* Pt(CH3)Cp adsorbed on Si-terminated PtSi(011) (axes b < a < c): rev-vdW-DF2 (remark: the surface itself rearranges) shortest Pt–Si bond length between adsorbate and surface 2.35 Å, shortest bond from adsorbate Pt to surface Pt 2.75 Å, shortest C–Si bond length between adsorbate and surface 1.94 Å, length of the longest Pt-C bond within the adsorbed species 2.16 Å, longest C-C bond length in the adsorbate 1.56 Å